{"compound": "a-Si3N4 surface bearing 4.3 NH2 groups and 4.3 NH groups per nm²", "system": "reaction RuO4 → RuO4* (in which the surface's Si-N bond parts) at a full inhibitor layer of CF3COOH (bound by CF3COOH + NH2* → C2O2F3* + NH3; 3.4 per nm²), A = 1.16 nm² per cell", "method": "r2SCAN+rVV10", "remark": "not checked against measurements; from a constrained structure, not a true saddle; its edge-sharing tetrahedra may be unusually reactive; one patch of a glass that a learned potential made; the slab has a lower form", "transition-state energy (relative to the separated reactants) [eV]": 2.89, "activation barrier (from the adsorbed state) [eV]": 3.50, "shift of the transition-state energy by the inhibitor (inhibited less uninhibited surface, each at its best site) [eV]": 2.49}
{"compound": "clean W(110)", "system": "reaction MoCl5 → MoCl4* + Cl* at a full inhibitor layer of 1,2,4-triazole (bound by triazole → C2H3N3*; 2.7 per nm²), less one molecule per cell,, A = 1.48 nm² per cell", "method": "rev-vdW-DF2//r2SCAN+rVV10", "remark": "not checked against measurements", "transition-state energy (relative to the separated reactants) [eV]": -6.01, "activation barrier (from the adsorbed state) [eV]": 0.19, "shift of the transition-state energy by the inhibitor (inhibited less uninhibited surface, each at its best site) [eV]": 0.13, "reaction energy (from the separated reactants to the adsorbed products) [eV]": -6.06}
{"compound": "bare Ru(0001)", "system": "reaction HfCp(NMe2)3 → C11H22HfN3* + H* (by C-H scission; HfCp(NMe2)3 = (cyclopentadienyl)tris(dimethylamido)hafnium) at a full inhibitor layer of pyridine (bound by pyridine → pyridine*; 2.5 per nm²), 1.57 nm² cell", "method": "r2SCAN+rVV10", "remark": "not checked against measurements; an unconfirmed saddle", "transition-state energy (relative to the separated reactants) [eV]": 0.13, "activation barrier (from the adsorbed state) [eV]": 1.13, "shift of the transition-state energy by the inhibitor (inhibited less uninhibited surface, each at its best site) [eV]": 3.18}
{"compound": "amorphous HfO2 with 6.7 OH/nm²", "system": "reaction [C6H6N]* + Hf(MeCp)2Me(OMe) → Me* + [C6H6N]Hf(MeCp)2(OMe) (Hf(MeCp)2Me(OMe) = methoxo(methyl)bis(methylcyclopentadienyl)hafnium) at a full inhibitor layer of aniline (bound by aniline + OH* → C6H6N* + H2O; 4.2 per nm²), A = 1.19 nm² per cell", "method": "r2SCAN+rVV10", "remark": "not checked against measurements; a higher saddle may lie on the way; from a constrained structure, not a true saddle; one patch of a glass that a learned potential made", "transition-state energy (relative to the separated reactants) [eV]": 1.79, "activation barrier (from the adsorbed state) [eV]": 2.60}
{"compound": "amorphous Ta2O5 with 4.7 OH/nm²", "system": "reaction [C2H3O2]H* + Ru(EtCp)2 → [C2H3O2]Ru(EtCp)* + EtCpH (Ru(EtCp)2 = bis(ethylcyclopentadienyl)ruthenium) at a full inhibitor layer of acetic acid (bound by AcOH + OH* → C2H3O2* + H2O; 3.9 per nm²), less one molecule per cell,, A = 1.27 nm² per cell", "method": "rev-vdW-DF2//r2SCAN+rVV10", "remark": "not checked against measurements; from a constrained structure, not a true saddle; one patch of a glass that a learned potential made; the slab has a lower form", "transition-state energy (relative to the separated reactants) [eV]": 1.02, "activation barrier (from the adsorbed state) [eV]": 2.25}
{"compound": "bare Cu(111)", "system": "reaction [Cl]* + Hf(NMe2)4 → NMe2* + [Cl]Hf(NMe2)3 (Hf(NMe2)4 = tetrakis(dimethylamido)hafnium) at a full inhibitor layer of trichloro(propyl)silane (bound by Si(nPr)Cl3 → SiC3H7Cl2* + Cl*; 2.0 per nm²), 1.48 nm² cell", "method": "optB88-vdW//r2SCAN+rVV10", "remark": "not checked against measurements; from a constrained structure, not a true saddle", "transition-state energy (relative to the separated reactants) [eV]": -0.03, "activation barrier (from the adsorbed state) [eV]": 0.90}
{"compound": "amorphous TiO2 with 4.1 OH/nm²", "system": "reaction O-H* + Hf(NMe2)4 → O-Hf(NMe2)3* + HNMe2 (Hf(NMe2)4 = tetrakis(dimethylamido)hafnium) at a full inhibitor layer of bis(dimethylamino)dimethylsilane (bound by SiMe2(NMe2)2 + H* → SiC4H12N* + C2H7N; 2.0 per nm²), A = 1.46 nm² per cell", "method": "r2SCAN+rVV10", "remark": "not checked against measurements; from a constrained structure, not a true saddle; one patch of a glass that a learned potential made; the true top may be higher", "transition-state energy (relative to the separated reactants) [eV]": -0.19, "activation barrier (from the adsorbed state) [eV]": 0.68, "shift of the transition-state energy by the inhibitor (inhibited less uninhibited surface, each at its best site) [eV]": 1.99}
{"compound": "clean Co(0001)", "system": "reaction Ru(EtCp)2 → Ru(EtCp)* + EtCp* (Ru(EtCp)2 = bis(ethylcyclopentadienyl)ruthenium) at a full inhibitor layer of butanethiol (bound by BuSH → C4H9S* + ½ H2; 6.1 per nm²), A = 1.47 nm² per cell", "method": "r2SCAN+rVV10", "remark": "not checked against measurements; a surface atom is drawn up, over an unknown barrier; the top may be a constrained point on the way into the layer", "transition-state energy (relative to the separated reactants) [eV]": 4.47, "shift of the transition-state energy by the inhibitor (inhibited less uninhibited surface, each at its best site) [eV]": 5.09}
{"compound": "amorphous Al2O3 with 7.2 OH/nm²", "system": "reaction O-H* + MoCl5 → O-MoCl4* + HCl at a full inhibitor layer of butylphosphonic acid (bound by BuPO3H2 + OH* → PC4H10O3* + H2O; 5.4 per nm²), less one molecule per cell,, A = 1.11 nm² per cell", "method": "optB88-vdW//r2SCAN+rVV10", "remark": "not checked against measurements; from a constrained structure, not a true saddle; one patch of a glass that a learned potential made; the reference layer relaxed to a lower form; the slab has a lower form; the true top may be higher", "transition-state energy (relative to the separated reactants) [eV]": 1.23, "activation barrier (from the adsorbed state) [eV]": 2.74, "shift of the transition-state energy by the inhibitor (inhibited less uninhibited surface, each at its best site) [eV]": 2.46}
{"compound": "amorphous SiO2 with 4.1 OH/nm²", "system": "reaction [C2F3O2]* + Mo(CO)6 → [C2F3O2]Mo(CO)5* + CO at a full inhibitor layer of CF3COOH (bound by CF3COOH + OH* → C2O2F3* + H2O; 3.4 per nm²), less one molecule per cell,, A = 1.45 nm² per cell", "method": "ωB97M-V//r2SCAN+rVV10", "remark": "not checked against measurements; an unconfirmed saddle; one patch of a glass that a learned potential made; the slab has a lower form", "transition-state energy (relative to the separated reactants) [eV]": 0.79, "activation barrier (from the adsorbed state) [eV]": 1.48}
{"compound": "clean Mo(110)", "system": "reaction [C4H10O3P]* + Ru(tmm)(CO)3 → [C4H10O3P]Ru(tmm)(CO)2* + CO (Ru(tmm)(CO)3 = tricarbonyl(trimethylenemethane)ruthenium) at a full inhibitor layer of butylphosphonic acid (bound by BuPO3H2 → PC4H10O3* + ½ H2; 5.9 per nm²), less one molecule per cell,, A = 1.54 nm² per cell", "method": "r2SCAN+rVV10", "remark": "not checked against measurements; from a constrained structure, not a true saddle; the reference layer relaxed to a lower form", "transition-state energy (relative to the separated reactants) [eV]": 4.91, "activation barrier (from the adsorbed state) [eV]": 5.30}
{"compound": "amorphous Si36N22C28H54 (SiCN:H, [H] = 39 at.%)", "system": "reaction Si-CH3 + CH3OH → Si-OCH3 + CH4 of one molecule with one Si-CH3 bond, one bond chosen as representative, 1.87 Å long, coordination 1 N + 3 C at the attacked Si and 3 H + 1 Si at the leaving C, angles to the bond at that C 111°, 111°, 112°", "method": "rev-vdW-DF2 on r2SCAN+rVV10 geometries", "remark": "barely checked against measurements; the glass is a bond-switching model; probably about 0.2 eV too low, to judge by coupled cluster on molecules", "transition-state energy (relative to the free gas and the empty glass) [eV]": 1.71, "activation barrier (from the molecule's lowest state beside the bond) [eV]": 2.25}
{"compound": "Cu2O(100) with 5.6 bridging OH/nm² (model of native copper oxide)", "system": "reaction O-H* + WCl5 → O-WCl4* + HCl, A = 1.43 nm² per cell", "method": "optB88-vdW//r2SCAN+rVV10", "remark": "r2SCAN+rVV10 missed its lab check on barriers", "transition-state energy (relative to the separated reactants) [eV]": -1.37}
{"compound": "bare NiSi(010) slab cut from the Pnma cell with b as its shortest edge", "system": "reaction HfCl4 → HfCl3* + Cl* at a full inhibitor layer of butanethiol (bound by BuSH → C4H9S* + H*; 4.4 per nm²), less one molecule per cell,, A = 1.13 nm² per cell", "method": "optB88-vdW//r2SCAN+rVV10", "remark": "not checked against measurements; a higher saddle may lie on the way; other bonds change too; the reference layer relaxed to a lower form; the slab has a lower form", "transition-state energy (relative to the separated reactants) [eV]": -0.38, "activation barrier (from the adsorbed state) [eV]": 0.96, "shift of the transition-state energy by the inhibitor (inhibited less uninhibited surface, each at its best site) [eV]": 0.88}
{"compound": "Si(100) 2×1 with both atoms of every dimer bearing one H", "system": "etch step (*Si)SiCl3 + Cl(g) → *Si• + SiCl4(g) (Cl• breaking the last Si-Si back bond; once the site has reacted with 2 HCl), surface area of 1.18 nm² per cell", "method": "RPBE//r2SCAN+rVV10", "remark": "r2SCAN+rVV10 missed its lab check on barriers; a barrierless path may exist; its electronic state is in doubt; semilocal DFT tends to lower or remove radicals' barriers; the saddle covers only a later part of the step; without the halogen atom's spin-orbit coupling", "transition-state energy (relative to the separated reactants) [eV]": -0.65}
{"compound": "Si27C18O45H54 model of organosilicate glass (SiCOH) with a methyl-to-silicon ratio of 2:3", "system": "reaction Si-CH3 + H2S → Si-SH + CH4 of one molecule with one Si-CH3 bond, attack on Si bonded to 3 O and 1 C, cleaving one 1.84 Å bond to C that carries 3 H and 1 Si, at 110°, 111° and 111° to that bond, site chosen for low product energy", "method": "r2SCAN+rVV10", "remark": "barely checked against measurements; the glass is a bond-switching model; probably about 0.2 eV too low, to judge by coupled cluster on molecules", "transition-state energy (relative to the free gas and the empty glass) [eV]": 2.48, "activation barrier (from the molecule's lowest state beside the bond) [eV]": 2.85}
{"compound": "Na2Si2O5 in the amorphous state", "system": "reaction Si-O + H2O → Si-OH + H-O of one molecule with one Si-O bond, at one 1.57 Å bond of the attacked SiO4 unit, selected for low transition-state energy, the leaving O bound to 1 Si and 3 Na at 119°, 119° and 120° from the bond", "method": "r2SCAN+rVV10", "remark": "barely checked against measurements; a learned potential made the glass; other bonds change too; probably about 0.2 eV too low, to judge by coupled cluster on molecules; the search is unsure in glasses with a metal; the attacked bond doesn't fully break", "transition-state energy (relative to the free gas and the empty glass) [eV]": 0.00}
{"compound": "clean Si(001)-(2×1) surface", "system": "reaction PH3(g) → PH2* + H* (dissociative adsorption; PH2 goes to the Si atom and H to the As atom) at the two atoms of one dimer (bare Si and bare As), A = 2.36 nm² per surface cell", "method": "rev-vdW-DF2//r2SCAN+rVV10", "remark": "r2SCAN+rVV10 missed its lab check on barriers; a higher saddle may lie on the way", "transition-state energy (relative to the separated reactants) [eV]": 0.05, "reverse barrier [eV]": 1.05}
{"compound": "Zr2Al2O7 in the amorphous state", "system": "reaction Al-O + H2O → Al-OH + H-O of one molecule with one Al-O bond, attack at Al with 5 O nearest neighbors, breaking a typical 1.81 Å bond to O, which has 1 Al and 2 Zr neighbors and bond angles of 112° and 133° with that bond", "method": "r2SCAN on r2SCAN+rVV10 geometries", "remark": "barely checked against measurements; a learned potential made the glass; other bonds change too; probably about 0.2 eV too low, to judge by coupled cluster on molecules; the search is unsure in glasses with a metal; the attacked bond doesn't fully break; a higher saddle may lie on the way", "transition-state energy (relative to the free gas and the empty glass) [eV]": 1.39}
{"compound": "ZrO2 in the amorphous state", "system": "reaction Zr-O + NH3 → Zr-NH2 + H-O of one molecule with one Zr-O bond, one bond selected for low ETS, r = 2.02 Å, CN(attacked Zr) = 6 O, CN(leaving O) = 3 Zr, θ(Zr–O–Zr) = 130° and 132° relative to the bond", "method": "rev-vdW-DF2 on r2SCAN+rVV10 geometries", "remark": "barely checked against measurements; a learned potential made the glass; other bonds change too; probably about 0.2 eV too low, to judge by coupled cluster on molecules; the search is unsure in glasses with a metal; the attacked bond doesn't fully break", "transition-state energy (relative to the free gas and the empty glass) [eV]": 0.64}
{"compound": "clean TiN(100)", "system": "reaction [C4H9S]* + Ru(C6H6)(chd) → [C4H9S]Ru(C6H6)* + chd (Ru(C6H6)(chd) = (benzene)(1,3-cyclohexadiene)ruthenium) at a full inhibitor layer of butanethiol (bound by BuSH → C4H9S* + ½ H2; 5.6 per nm²), less one molecule per cell,, A = 1.78 nm² per cell", "method": "optB88-vdW//r2SCAN+rVV10", "remark": "not checked against measurements; a higher saddle may lie on the way; from a constrained structure, not a true saddle; the reference layer relaxed to a lower form", "transition-state energy (relative to the separated reactants) [eV]": 3.40, "activation barrier (from the adsorbed state) [eV]": 4.21}
{"compound": "amorphous Si2N2O", "system": "reaction Si-O + NH3 → Si-NH2 + H-O of one molecule with one Si-O bond, at one 1.61 Å bond picked as typical, with the attacked Si bonded to 1 O and 3 N, and the leaving O to 2 Si at an angle of 163° to the bond", "method": "PBE0-D3(BJ) on r2SCAN+rVV10 geometries", "remark": "barely checked against measurements; a learned potential made the glass; probably about 0.2 eV too low, to judge by coupled cluster on molecules; the highest of 2 saddles; a higher saddle may lie on the way", "transition-state energy (relative to the free gas and the empty glass) [eV]": 2.95}
{"compound": "amorphous SiO2 with one OH group to six Si (modelled as Si36O75H6)", "system": "reaction Si-O + NH3 → Si-NH2 + H-O of one molecule with one Si-O bond, at one 1.61 Å bond picked as typical, with the attacked Si bonded to 4 O, and the leaving O to 2 Si at an angle of 134° to the bond", "method": "r2SCAN on r2SCAN+rVV10 geometries", "remark": "barely checked against measurements; the glass is a bond-switching model; probably about 0.2 eV too low, to judge by coupled cluster on molecules", "transition-state energy (relative to the free gas and the empty glass) [eV]": 2.05, "activation barrier (from the molecule's lowest state beside the bond) [eV]": 2.23}
{"compound": "organosilicate glass (SiCOH) with one methyl group to three Si (modelled as Si30C10O55H30)", "system": "reaction Si-O + NH3 → Si-NH2 + H-O of one molecule with one Si-O bond, mean over 3 typical bonds", "method": "rev-vdW-DF2 on r2SCAN+rVV10 geometries", "remark": "barely checked against measurements; the glass is a bond-switching model; probably about 0.2 eV too low, to judge by coupled cluster on molecules", "transition-state energy (relative to the free gas and the empty glass) [eV]": 1.62, "activation barrier (from the molecule's lowest state beside the bond) [eV]": 1.39}